Simulation summary

## bare TiN(100), tetrakis(dimethylamido)molybdenum adsorbed on a full inhibitor layer of aniline (bound by aniline → C6H6N* + ½ H2; 4.5 per nm²), 1.78 nm² cell
transition-state theory on r2SCAN+rVV10 results
remark: not checked against measurements; its electronic state is in doubt; with estimated vibrations
log10(k_des/s⁻¹) for molecular desorption at 150 °C: 12.1

## bare (110) face of tungsten, HfI4 adsorbed on a full inhibitor layer of 3-hexyne (bound by hexyne → C6H9* + ½ H2; 3.4 per nm²), simulation cell cross-section 1.48 nm²
transition-state theory on optB88-vdW//r2SCAN+rVV10 results
remark: not checked against measurements; with estimated vibrations
log10(k_des/s⁻¹) for molecular desorption at 150 °C: 10.4
log10(k_des/s⁻¹) for molecular desorption at 250 °C: 11.8
log10(k_des/s⁻¹) for molecular desorption at 350 °C: 12.8